DFT results

Calculations on an O atom (bonded to 2 Ga and 2 Zn; to 1 Ga and 3 Zn without the defect; 2.21 Å from the defect) at an O vacancy (charge +2; the missing O was bonded to 1 In, 1 Ga and 1 Zn; nearest metals In at 1.8 Å, Zn at 2.1 Å, Ga at 2.5 Å, Zn at 2.8 Å and Zn at 3.1 Å) in a-InGaZnO4 at a low density of 5.24 g/cm³ with HSE06 on r2SCAN geometries (remark: such values missed their lab check; a learned potential made the glass; includes a lasting rearrangement of the glass) yield an oxygen-17 quadrupolar coupling C_Q of 3.33 MHz.